First-principles data

tetragonal GaKSiS4 (#82) | vdW-DF2 | compression modulus 26 GPa
Fe2Pt3Co (C2/m) | EAM (force field) | compression modulus 220 GPa
orthorhombic La3Ag5MgCa3 (#44) | r2SCAN | compression modulus 46 GPa
tetragonal PdTi2Si2 (#127) | PET-OMat-S (machine-learned potential) | compression modulus 152 GPa